First-principles data

* IGZO (space group No. 10), fluorine–tungsten defect pair (F_i–W_In), Ga and Zn ordered in rows, charge +2, on the In site with 6 O at 2.17 to 2.23 Å, atom: W with 6 O at 1.75 to 2.09 Å, part of the defect: r2SCAN ΔSCF (remark: such values missed their lab check, which had only other elements) initial-state W 4f binding-energy shift with respect to the W_Ga defect with charge +3 -0.69 eV